Computed values

When Pr2CoZrO6 (space group Fm-3m) is calculated with DFT (PBE), the magnetic moment is 0.5 Bohr magnetons per atom.